Crystal	Space group	Case	Theory	Result
rhombohedral Al$_3$WTa$_2$	R$\bar{3}$m	-	PBEsol	bulk resistivity × MFP, basal plane 13.41 10⁻¹⁶ Ω m²; c-axis resistivity–mean free path product 13.00 10⁻¹⁶ Ω m²; Poisson's ratio (Voigt–Reuss–Hill average) 0.258; polycrystalline longitudinal elastic wave velocity v$_l$ 5.515 km/s; speed of sound (shear waves, polycrystal) 3.148 km/s; elastic Debye temperature θ$_D$ 414.7 K
tetragonal RuY$_2$Si	P4/mmm	on the lattice of Y2RuAl	r2SCAN	bulk resistivity × MFP, basal plane 16.13 10⁻¹⁶ Ω m²; c-axis resistivity–mean free path product 11.71 10⁻¹⁶ Ω m²